[DFT-r2SCAN] monoclinic HfO2 (space group P2_1/c), interstitial hydrogen paired with carbon incorporated on the oxygen sublattice, charge +3, at a 3-fold site of O, C1 symmetry, local vibrational mode: the 5th highest of 5, an asymmetric O-C-O stretch (remark: its lab check passed, but had no case like this): ¹²C→¹³C isotope shift of the harmonic frequency for the defect's C atom = -21.6 1/cm
[DFT-PBEsol] wurtzite GaN with In on 8.33% of the cation sites, (0001) film at +2% biaxial strain, one quasi-random Ga44In4N48 cell (remark: not checked against measurements): a-axis length = 3.276 Å, cell parameter c = 5.175 Å